{"formula": "H-Si(100) (2×1, singly terminated dimer atoms) relative to a-SiO2 at a surface OH coverage of 4.1 nm⁻²", "case": "initial uptake of HfCl4 after the inhibitor butylphosphonic acid (100 Pa; a full layer wherever it stays), precursor at 10 Pa", "xc": "transition-state theory on rev-vdW-DF2//r2SCAN+rVV10 (no better than guessing on published processes)", "remark": "this method missed its lab check on sticking probabilities; first steps on ideal surfaces, not a film's selectivity; one patch of a glass that a learned potential made; the limits are for a further step that takes 1 s or no time; the slab has a lower form; this approach missed its lab check on selectivity; uptake on SiO2 may be too high", "lower limit on log10 of the uptake rate on H-terminated Si normalized to that on SiO2 at 150 °C": -19.8, "lower limit on log10 of the uptake rate on H-terminated Si normalized to that on SiO2 at 250 °C": -16.8, "lower limit on log10 of the uptake rate on H-terminated Si normalized to that on SiO2 at 350 °C": -14.8, "log10 uptake rate ratio (H-terminated Si/SiO2, 150 °C, upper bound)": -13.5, "log10 uptake rate ratio (H-terminated Si/SiO2, 250 °C, upper bound)": -11.7, "log10 uptake rate ratio (H-terminated Si/SiO2, 350 °C, upper bound)": -10.5}